Computed values

According to hybrid DFT (HSE06), F on O's site next to La on Zr's site in monoclinic ZrO2 (P21/c) (charge +1, spin 1/2, on the O site with 3 Zr at a mean 2.09 Å, about C1 symmetry, nucleus: Zr with 7 O at 2.03 to 2.47 Å, 2.06 Å from the atom with the most spin) (remark: a lower, rearranged state exists; the isotropic part is numerically unsure by about 3 MHz; the isotropic part lacks core polarization) has a ⁹¹Zr principal hyperfine coupling constant of smallest magnitude of 13.6 MHz, a zirconium-91 principal hyperfine coupling (intermediate in magnitude) of 15.1 MHz and a ⁹¹Zr principal hyperfine coupling constant of largest magnitude of 17.0 MHz.